ordered Ge<sub>0.3</sub>Si<sub>0.7</sub> [R3m], neutral point defect Si<sub>Ge</sub> (site 3 of 3), Si-rich limit, 30-atom supercell by SevenNet-0 (machine-learned potential) → energy of formation 0.0 eV
intermetallic TiTaAl<sub>2</sub> [Pmmm], neutral point defect Al<sub>Ta</sub>, 32-atom cell, μ<sub>i</sub> = μ<sub>i</sub>(pure element) by GGA-PBE (remark: doubtful: it includes the strain energy of another functional's geometry) → energy of formation -0.3 eV
ordered InP<sub>0.5</sub>As<sub>0.5</sub> [I-42d], neutral point defect P<sub>As</sub>, 32-atom cell, μ<sub>i</sub> = μ<sub>i</sub>(pure element) by GGA-PBEsol → energy of formation 0.0 eV
Si<sub>7</sub>C [C2/m], neutral point defect V<sub>Si</sub> (site 5 of 7), Si-rich limit, 32-atom supercell by optB88-vdW (remark: doubtful: it includes the strain energy of another functional's geometry) → energy of formation 1.6 eV
hafnium niobium carbide (HfNbC<sub>2</sub>) [P4/mmm], neutral point defect V<sub>Nb</sub>, 32-atom cell, μ<sub>i</sub> = μ<sub>i</sub>(pure element) by SevenNet-0 (machine-learned potential) → energy of formation 5.2 eV
intermetallic Pd<sub>2</sub>Al<sub>3</sub> [C2/m], neutral point defect V<sub>Pd</sub>, (11-20) biaxial strain ε = -1.5%, 30-atom cell, Al-rich limit by PET-OMat-S (machine-learned potential) → energy of formation 0.5 eV
tetragonal rutile SnO<sub>2</sub>, neutral point defect V<sub>O</sub>, (001) biaxial strain ε = +3%, 24-atom cell, O-rich limit by DFT-LDA → energy of formation 4.5 eV
RuIr2Si6 [P-3m1], neutral Ir vacancy, 36-atom cell, from the pure elements by LAK (remark: doubtful: it includes the strain energy of another functional's geometry) → energy of formation 2.3 eV
PtTe2 [P-3m1], neutral H interstitial, 27-atom cell, Te-rich by r2SCAN+D3(BJ) → energy of formation 0.9 eV
ordered ZnS<sub>0.5</sub>Se<sub>0.5</sub> [P-4m2], neutral point defect Zn<sub>S</sub>, 32-atom cell, μ<sub>i</sub> = μ<sub>i</sub>(pure element) by SevenNet-0 (machine-learned potential) → energy of formation 3.2 eV
indium gallium aluminum phosphide (In<sub>4</sub>GaAlP<sub>6</sub>) [P1], neutral point defect V<sub>In</sub> (site 2 of 4), 36-atom cell, μ<sub>i</sub> = μ<sub>i</sub>(pure element) by GGA-PBEsol → energy of formation 4.1 eV
Al1 As2 Au1 Li2 [R3m], neutral $\mathrm{Au_{Al}}$, 24-atom cell, chemical potentials of the pure elements by SevenNet-0 (machine-learned potential) → energy of formation 0.2 eV
Zr2Nb3CN4 [Cm], neutral N vacancy (site 3 of 4), 30-atom cell, from the pure elements by GGA-PBEsol → energy of formation 2.6 eV
cadmium mercury sulfide (Cd<sub>2</sub>HgS<sub>3</sub>) [P3m1], neutral point defect V<sub>Cd</sub> (site 1 of 4), 36-atom cell, μ<sub>i</sub> = μ<sub>i</sub>(pure element) by PBE+D3 (remark: doubtful: it includes the strain energy of another functional's geometry) → energy of formation 3.8 eV
ordered In<sub>2</sub>S<sub>2.5</sub>Se<sub>0.5</sub> [C2], neutral point defect Se<sub>S</sub> (site 3 of 3), 40-atom cell, μ<sub>i</sub> = μ<sub>i</sub>(pure element) by r2SCAN+D3(BJ)-ATM → energy of formation 0.4 eV
C<sub>2</sub>As<sub>2</sub>Te [P-3m1], neutral point defect V<sub>C</sub>, 35-atom cell, μ<sub>i</sub> = μ<sub>i</sub>(pure element) by PBE+D3(BJ) → energy of formation -1.4 eV
MgSiO<sub>3</sub> [R32], neutral point defect V<sub>O</sub> (next to 2 Mg and 2 Si), 40-atom cell, μ<sub>i</sub> = μ<sub>i</sub>(pure element) by GGA-PBEsol (remark: doubtful: it includes the strain energy of another functional's geometry) → energy of formation 6.4 eV
gallium aluminum phosphide (GaAl<sub>6</sub>P<sub>7</sub>) [Cm], neutral point defect V<sub>P</sub> (site 3 of 7), 42-atom cell, μ<sub>i</sub> = μ<sub>i</sub>(pure element) by GGA-PBE (remark: doubtful: it includes the strain energy of another functional's geometry) → energy of formation 3.7 eV
ordered SnS<sub>1.75</sub>Se<sub>0.25</sub> [P1], neutral point defect Se<sub>Sn</sub> (site 4 of 4), 24-atom cell, μ<sub>i</sub> = μ<sub>i</sub>(pure element) by DFT-LDA → energy of formation 1.7 eV
ordered WS<sub>0.5</sub>Se<sub>1.5</sub> [P3m1], neutral point defect V<sub>Se</sub> (site 3 of 3), 24-atom cell, μ<sub>i</sub> = μ<sub>i</sub>(pure element) by MACE-MPA-0 (machine-learned potential) (remark: doubtful: it includes the strain energy of another functional's geometry) → energy of formation 2.1 eV
calcium magnesium zinc arsenide (CaMgZn<sub>4</sub>As<sub>4</sub>) [P-1], neutral point defect As<sub>i</sub>, 30-atom cell, μ<sub>i</sub> = μ<sub>i</sub>(pure element) by MACE-MPA-0 (machine-learned potential) → energy of formation 1.7 eV
Mg<sub>4</sub>S<sub>2</sub>SeTe [P3m1], neutral point defect Se<sub>Te</sub>, 32-atom cell, μ<sub>i</sub> = μ<sub>i</sub>(pure element) by SevenNet-l3i5 (machine-learned potential) → energy of formation -0.9 eV
Cd<sub>3</sub>Se<sub>2</sub>Te [P3m1], neutral point defect V<sub>Te</sub> (site 2 of 2), 36-atom cell, μ<sub>i</sub> = μ<sub>i</sub>(pure element) by GGA-PBEsol → energy of formation 2.2 eV
MoSi2-type HfPd<sub>2</sub>, neutral point defect V<sub>Pd</sub>, (001) biaxial strain ε = +2.4%, 27-atom cell, Pd-rich limit by GGA-PBE → energy of formation 2.1 eV
InGaAsBi [Pmm2], neutral point defect V<sub>Bi</sub>, biaxially strained by +2.4% in the (100) plane (tetragonal {100}), cell of 32 atoms, relative to the elemental phases by PET-OMAD-S (machine-learned potential) → energy of formation 0.9 eV
wurtzite SiC, neutral point defect Li<sub>i</sub>, C-rich limit, 36-atom supercell by rev-vdW-DF2 (remark: doubtful: it includes the strain energy of another functional's geometry) → energy of formation 3.6 eV
Ga<sub>8</sub>PAs<sub>6</sub>Sb [Pmm2], neutral point defect Sb<sub>As</sub> (site 2 of 3), 32-atom cell, μ<sub>i</sub> = μ<sub>i</sub>(pure element) by PBE+D4 (remark: doubtful: it includes the strain energy of another functional's geometry) → energy of formation 0.8 eV
ordered AlSe<sub>0.75</sub>S<sub>0.25</sub> [P3m1], neutral point defect V<sub>S</sub>, 32-atom cell, μ<sub>i</sub> = μ<sub>i</sub>(pure element) by PBEsol+D3(BJ) → energy of formation 4.0 eV
magnesium cadmium zinc oxide (MgCdZn<sub>4</sub>O<sub>6</sub>) [P3m1], neutral point defect V<sub>Zn</sub> (site 3 of 4), 36-atom cell, μ<sub>i</sub> = μ<sub>i</sub>(pure element) by GGA-PBEsol → energy of formation 5.2 eV
magnesium zinc oxide (MgZn<sub>2</sub>O<sub>3</sub>) [I-4m2], neutral point defect V<sub>O</sub> (next to 4 Zn), in-plane strain: -2.4% biaxial, plane: (001), cell size: 30 atoms, μ<sub>i</sub> = μ<sub>i</sub>(pure element) by SevenNet-l3i5 (machine-learned potential) → energy of formation 3.8 eV
In5AlAs6 [P1], neutral In-on-As antisite (site 5 of 6), 24-atom cell, from the pure elements by r²SCAN (remark: doubtful) → energy of formation 2.3 eV
aluminum niobium oxide (AlNbO<sub>4</sub>) [I-4m2], neutral point defect Al<sub>Nb</sub>, 30-atom cell, μ<sub>i</sub> = μ<sub>i</sub>(pure element) by MACE-MPA-0 (machine-learned potential) → energy of formation 2.4 eV